Computed values

According to HISS, Bi2O2Se (space group I4/mmm, #139) (biaxially strained by +1% in the (100) plane) has a frequency of the lowest Γ-point optical mode (negative values denote imaginary frequencies) of -36.60 1/cm.
According to WC, Ag3InGa2S6 (space group C2/m) has a calculated energy band gap of 0.81 eV.
According to hybrid DFT (HSE06), Ba3AsBr3 (space group Pm-3m) has a calculated smallest direct gap of 1.603 eV.
According to PBE0-1/3, As2SSe2 (space group R-3m, #166) (biaxially strained by -1.5% in the (0001) plane) has a calculated smallest direct gap of 1.772 eV.